Simulation summary

At the r2SCAN+rVV10 level, C22H20CdN6O10 in P-1 shows an average Bader volume per Cd atom of 15.7 Å3, an average Bader volume per C atom of 8.8 Å3, an average Bader volume per O atom of 17.3 Å3, an average Bader volume per N atom of 14.0 Å3 and an average Bader volume per H atom of 4.4 Å3. According to r2SCAN+rVV10, C2H2Cs2N10 in P212121 has an average Bader volume per Cs atom of 35.7 Å3, an average Bader volume per C atom of 5.5 Å3, an average Bader volume per N atom of 13.6 Å3 and an average Bader volume per H atom of 2.9 Å3. At the r2SCAN level, Hg5Eu in Cmmm shows an average Bader volume per Eu atom of 20.4 Å3 and an average Bader volume per Hg atom of 27.0 Å3. At the r2SCAN level, La2AgGaS5 in Cmc21 shows an average Bader volume per Ag atom of 18.6 Å3, an average Bader volume per La atom of 20.7 Å3, an average Bader volume per Ga atom of 12.1 Å3 and an average Bader volume per S atom of 25.6 Å3. According to r2SCAN, Zr4Mg2Sc in Cmmm has an average Bader volume per Sc atom of 15.9 Å3, an average Bader volume per Mg atom of 19.8 Å3 and an average Bader volume per Zr atom of 27.8 Å3. At the r2SCAN level, Al2Mn2V3 in R-3m shows an average Bader volume per V atom of 12.8 Å3, an average Bader volume per Mn atom of 16.3 Å3 and an average Bader volume per Al atom of 12.2 Å3. At the r2SCAN level, Ir2Fe in C2/m shows an average Bader volume per Fe atom of 9.5 Å3 and an average Bader volume per Ir atom of 15.6 Å3. According to r2SCAN, Hf2Zr7 in P-62m has an average Bader volume per Hf atom of 28.1 Å3 and an average Bader volume per Zr atom of 21.7 Å3. According to r2SCAN, In2Na2SiS6 in Cc has an average Bader volume per Na atom of 10.4 Å3, an average Bader volume per In atom of 18.3 Å3, an average Bader volume per Si atom of 5.6 Å3 and an average Bader volume per S atom of 35.4 Å3. According to r2SCAN+rVV10, Sr4Ba2Sb3O2 in I4/mmm has an average Bader volume per Ba atom of 30.5 Å3, an average Bader volume per Sr atom of 19.7 Å3, an average Bader volume per Sb atom of 55.8 Å3 and an average Bader volume per O atom of 19.2 Å3. At the r2SCAN+rVV10 level, Ga3PTe3 in Cm shows an average Bader volume per Ga atom of 17.1 Å3, an average Bader volume per P atom of 27.2 Å3 and an average Bader volume per Te atom of 37.6 Å3. At the r2SCAN level, Sc6SbAs2S3 in C2/m shows an average Bader volume per Sc atom of 11.2 Å3, an average Bader volume per Sb atom of 33.8 Å3, an average Bader volume per As atom of 29.5 Å3 and an average Bader volume per S atom of 26.4 Å3. At the r2SCAN+rVV10 level, BaSr2AlO in P4/mmm shows an average Bader volume per Ba atom of 29.4 Å3, an average Bader volume per Sr atom of 21.9 Å3, an average Bader volume per Al atom of 54.8 Å3 and an average Bader volume per O atom of 16.8 Å3. According to r2SCAN, Pd3NiZr2HfAs4 in Pm has an average Bader volume per Hf atom of 13.9 Å3, an average Bader volume per Zr atom of 13.9 Å3, an average Bader volume per Ni atom of 13.2 Å3, an average Bader volume per Pd atom of 18.5 Å3 and an average Bader volume per As atom of 21.1 Å3. At the r2SCAN level, Rh5NbHf6 in Immm shows an average Bader volume per Hf atom of 13.8 Å3, an average Bader volume per Nb atom of 19.2 Å3 and an average Bader volume per Rh atom of 21.4 Å3. At the r2SCAN level, Co2DyGe2 in I4/mmm shows an average Bader volume per Dy atom of 16.1 Å3, an average Bader volume per Co atom of 13.5 Å3 and an average Bader volume per Ge atom of 17.6 Å3. At the r2SCAN+U level, Ta2NiMg2O8 in C2/c shows an average Bader volume per Mg atom of 4.7 Å3, an average Bader volume per Ni atom of 8.9 Å3, an average Bader volume per Ta atom of 9.3 Å3 and an average Bader volume per O atom of 13.2 Å3. At the r2SCAN level, Cu5Ti3 in Fmmm shows an average Bader volume per Ti atom of 10.8 Å3 and an average Bader volume per Cu atom of 15.2 Å3. According to r2SCAN+rVV10, PdTlKBr4 in Pmmm has an average Bader volume per K atom of 21.1 Å3, an average Bader volume per Tl atom of 30.6 Å3, an average Bader volume per Pd atom of 22.8 Å3 and an average Bader volume per Br atom of 35.6 Å3. At the r2SCAN+rVV10 level, KZnPuS3 in Cmcm shows an average Bader volume per K atom of 21.3 Å3, an average Bader volume per Zn atom of 12.9 Å3, an average Bader volume per Pu atom of 20.2 Å3 and an average Bader volume per S atom of 31.8 Å3. At the r2SCAN level, Zn6ZrMg in Amm2 shows an average Bader volume per Mg atom of 6.1 Å3, an average Bader volume per Zr atom of 15.7 Å3 and an average Bader volume per Zn atom of 17.7 Å3. At the r2SCAN+rVV10 level, Bi2Ba7AsO2 in I4/mmm shows an average Bader volume per Ba atom of 29.1 Å3, an average Bader volume per Bi atom of 60.1 Å3, an average Bader volume per As atom of 47.5 Å3 and an average Bader volume per O atom of 15.9 Å3. At the r2SCAN+U level, PuCu2Ag3O6 in C2/m shows an average Bader volume per Ag atom of 19.8 Å3, an average Bader volume per Cu atom of 9.3 Å3, an average Bader volume per Pu atom of 14.8 Å3 and an average Bader volume per O atom of 12.0 Å3. At the r2SCAN level, YPtSn2 in P4/nmm shows an average Bader volume per Y atom of 16.5 Å3, an average Bader volume per Pt atom of 27.4 Å3 and an average Bader volume per Sn atom of 24.9 Å3. According to r2SCAN, AgPtP2O8 in P-1 has an average Bader volume per Ag atom of 24.1 Å3, an average Bader volume per Pt atom of 11.7 Å3, an average Bader volume per P atom of 2.9 Å3 and an average Bader volume per O atom of 14.3 Å3. At the r2SCAN level, Sr6ON2F3 in C2/m shows an average Bader volume per Sr atom of 19.6 Å3, an average Bader volume per O atom of 17.9 Å3, an average Bader volume per N atom of 21.5 Å3 and an average Bader volume per F atom of 16.5 Å3. At the r2SCAN level, Y3Mg3PdCuAl in P-6 shows an average Bader volume per Y atom of 18.1 Å3, an average Bader volume per Mg atom of 9.0 Å3, an average Bader volume per Pd atom of 38.3 Å3, an average Bader volume per Cu atom of 40.2 Å3 and an average Bader volume per Al atom of 41.0 Å3. At the r2SCAN+U+rVV10 level, Al2FeI8 in C2/m shows an average Bader volume per Fe atom of 13.4 Å3, an average Bader volume per Al atom of 6.8 Å3 and an average Bader volume per I atom of 49.3 Å3. According to r2SCAN+rVV10, La6GeAs2Te3 in C2/m has an average Bader volume per La atom of 24.0 Å3, an average Bader volume per Ge atom of 37.1 Å3, an average Bader volume per As atom of 36.2 Å3 and an average Bader volume per Te atom of 42.8 Å3. At the r2SCAN+rVV10 level, C4O8N8Cl4 in P21/c shows an average Bader volume per C atom of 5.6 Å3, an average Bader volume per O atom of 15.5 Å3, an average Bader volume per N atom of 9.5 Å3 and an average Bader volume per Cl atom of 27.0 Å3. At the r2SCAN+rVV10 level, C11H16Cl3N3OV in P21 shows an average Bader volume per N atom of 16.2 Å3, an average Bader volume per H atom of 5.5 Å3, an average Bader volume per V atom of 8.2 Å3, an average Bader volume per C atom of 10.4 Å3, an average Bader volume per O atom of 17.5 Å3 and an average Bader volume per Cl atom of 30.7 Å3. According to r2SCAN, Zn2AuCa2P3 in P63/mmc has an average Bader volume per Ca atom of 13.5 Å3, an average Bader volume per Au atom of 24.1 Å3, an average Bader volume per Zn atom of 14.7 Å3 and an average Bader volume per P atom of 26.3 Å3.